At the r2SCAN on HSE06 geometries level, the oxygen self-interstitial in sapphire (alumina) (charge -1, spin 1/2, about C2 symmetry, nucleus: Al with 6 O at 1.86 to 1.99 Å, 2.78 Å from the atom with the most spin, mean of 2 alike) (remark: this charge is never the stable one; the isotropic part lacks core polarization) shows a ²⁷Al isotropic hyperfine coupling constant of -0.55 MHz and a ²⁷Al anisotropic hyperfine constant b (A∥ = a + 2b) of 0.54 MHz.